ωB97M-V/SMD//B3LYP-D4 run on H3O⁺-assisted hydrolysis of In(OH)2(H2O)–NH2 (a cluster mimicking InN) at the In–N bond in water, 3 additional explicit water molecules, 1 M etchant, hydrolysis (remark: this method missed its lab check; the metal has fewer neighbors than in many solids, so may react far more easily than its film; the metal may hold too few waters; ωB97M-V's barriers on metals are below measured ones) finished: Gibbs energy barrier at 25 °C (largest rise from the reactants or any minimum reached first) = 47.4 kJ/mol, log10 of the Eyring rate per bond in s⁻¹ (25 °C, 1 mol/L of etchant) = 4.5
transition-state theory with Eckart tunneling on ωB97M-V//ωB97X-D3(BJ) run on the gas-phase protolysis SiF4 + HCl → SiClF3 + HF (remark: this method missed its lab check on rates) finished: log10 of the reaction probability per collision (100 °C, high-pressure limit) = -25.0, log10 of the reaction probability per collision (200 °C, high-pressure limit) = -20.4, log10 of the reaction probability per collision (300 °C, high-pressure limit) = -17.4, log10 of the reaction probability per collision (400 °C, high-pressure limit) = -15.3
PBE0-D3(BJ) run on the gas-phase reaction ScCl3(NHMe2) → ScCl3 + HNMe2 finished: Sc-N distance to the leaving ligand in the reactant = 2.235 Å, total Wiberg-Mayer bond order to the leaving ligand = 0.41, relaxed force constant of the bond that breaks = 119 N/m, Bader charge on the leaving ligand in the reactant = 0.11 e, electronic dissociation energy to unrelaxed fragments = 190 kJ/mol
HSE06 on r2SCAN geometries (VASP) run on GaAs [F-43m, cubic], interstitial lithium atom at an extrinsic-type stacking fault lying in the (111) plane, q = +1 (remark: not checked against measurements; uncertain by about 0.005 eV from the potential step across the fault) finished: segregation energy (on the lowest site in or beside the fault, negative if bound, from the side of the polar fault on which the guest's energy is lower) = -0.022 eV